r2SCAN gives a (1 1 0) slab of TiTa₂Mo (F-43m) a r²SCAN adsorption energy E_ads of molecularly adsorbed H₂O of -0.88 eV.
r2SCAN, against HSE06's band edges predicts that B on Ge's site in Sn3GeO5 (P21) has an EC − ED of 2.16 eV, an acceptor level above the VBM of 0.35 eV and a depth of the deepest CTL from the closest band edge of 0.35 eV.
r2SCAN predicts that SrNiGe2 (Cmcm) has a magnetic moment of 0.00 μ_B/atom.
r2SCAN predicts that TmIrO₄ (P2/c) has a bulk modulus K of 161 GPa.
r2SCAN gives a (1 1 6) slab of AuAsN₂ (I-42d) (remark: perhaps lowered by a distortion) a γ_surf of 0.40 J m⁻².
RPA, on RPBE's structures gives a (1 1 0) slab of Ni₂TiSi (Fm-3m) (sites: 1) an E_ads^RPA(OH) of -1.77 eV, an E_ads^RPA(H₂O) of -0.98 eV and a RPA adsorption energy difference (OH minus H₂O) of -0.79 eV.
HSE06 gives LaAsO₃ (P2₁/m) a calculated minimum direct band gap of 3.97 eV, a density of 6.16 g/cm3 and an energy relative to competing phases of 13 meV/atom.
r2SCAN predicts that Sr₃LaNb₃O₁₂ (R3) has a density of 5.71 g/cm3, an energy relative to competing phases of 5 meV/atom and a cohesive energy Ec of 6.58 eV/atom.